With r²SCAN+rVV10, we obtain for the (111) surface of Ag4Sn3Se8 (P4132) a surface energy of 0.60 J/m².
With r2SCAN meta-GGA, we obtain for the (011) facet of CsAsTeO₆ (Imma) a surface energy of 0.72 J/m².
With r2SCAN meta-GGA, we obtain for the (100) surface of CoP3 (Im-3) (no spin) a surface energy of 1.49 J/m².
Calculations on the (001) facet of pyroxene-type GaBiO₃ with r²SCAN+rVV10 yield a surface energy of 0.84 J/m².